compound & space group & case & method & remark & result \\
\hline
molybdenum (Mo) & Im-3m & uniaxial strain ε_zz, z ⊥ (100), ε_xx = ε_yy = ε_xy = 0 & RPBE & - & true stress at 1.2% elongation 5.12 GPa; true stress at 3% elongation 12.1 GPa; true stress at 6% elongation 21.8 GPa; true stress at 9% elongation 29.4 GPa \\
AlN & P63mc & wurtzite structure, under a constant hydrostatic pressure of 8 GPa, in tension along [0001], other stresses relaxed, stress and strain counted from the hydrostatic state & PBEsol & - & true stress at 1% elongation 3.23 GPa; true stress at 2.5% elongation 8.38 GPa; true stress at 5% elongation 17.4 GPa; true stress at 7.5% elongation 26.4 GPa; true stress at 10% elongation 34.9 GPa; true stress at 12.5% elongation 42.3 GPa \\
elemental silicon (Si) & Fd-3m & ordered alloy formed by replacing 1 out of every 16 Si atoms with C, charge-neutral Si15C cell with F-43m symmetry, under [111] uniaxial tensile stress, remaining stresses zero & PBEsol & the structure may change to another form before the highest stress & true stress at 11.9% elongation 14.9 GPa; true stress at 12.5% elongation 14.7 GPa; true stress at 13.8% elongation 15.2 GPa; true stress at 15% elongation 15.8 GPa; true stress at 17.5% elongation 16.6 GPa; true stress at 20% elongation 16.5 GPa \\
ruthenium monoaluminide (RuAl) & Pm-3m & tensile loading in the [211] direction, uniaxial stress state & r²SCAN & run without spin, though a magnetic state lies lower at the highest stress; past the first instability in r2SCAN & true stress at 15% elongation 26.1 GPa; true stress at 17.5% elongation 27.1 GPa; true stress at 20% elongation 27.6 GPa; true stress at 22.5% elongation 27.5 GPa; true stress at 25% elongation 27.0 GPa; true stress at 27.5% elongation 26.1 GPa \\
C & Fd-3m & under a constant hydrostatic pressure of 4 GPa, in tension along [111], other stresses relaxed, stress and strain counted from the hydrostatic state & PBEsol & - & true stress at 13.4% elongation 93.0 GPa; true stress at 15% elongation 91.2 GPa \\
tantalum(III) nitride (TaN) & P-6m2 & WC-type, [0001] tension under a constant hydrostatic pressure of 4 GPa, other stress components relaxed, stress and strain relative to the hydrostatic state & PBEsol & past the first instability in r2SCAN & true stress at 32.5% elongation 123.4 GPa; true stress at 35% elongation 121.8 GPa; true stress at 37.5% elongation 118.9 GPa \\
Rh & Fm-3m & in tension along [100], other stresses relaxed & RPBE & past the first instability in r2SCAN & true stress at 27.5% elongation 32.0 GPa; true stress at 30% elongation 32.2 GPa; true stress at 32.5% elongation 32.1 GPa; true stress at 35% elongation 31.7 GPa; true stress at 37.5% elongation 31.0 GPa \\
aluminium (Al) & Fm-3m & uniaxial strain ε_zz, z ⊥ (110), ε_xx = ε_yy = ε_xy = 0 & r²SCAN & past the first instability in r2SCAN & true stress at 36% elongation 11.7 GPa \\